Computed values

Formula & Symmetry & Case & lab value & Theory & Result \\
\hline
ordered In$_{0.8}$Ga$_{0.2}$P & R3m & - & - & PBEsol & ΔE$_f$ -0.22 eV per atom \\
In3PSb2 & I-4m2 & (100) surface, 6.8 Å film & - & PBE & γ$_{surf}$ 0.42 J m-2 \\
Y2AlSnSi2 & C2/m & (010) surface, 4.2 Å film & - & revPBE & work function φ 3.02 eV \\
fcc cobalt metal(001) slab & - & 12.1 Å thick layer & Co (Fm-3m): mean surface energy 1.95 J/m² (solid at melting point) & PBEsol & γ$_{surf}$ 2.92 J m-2 \\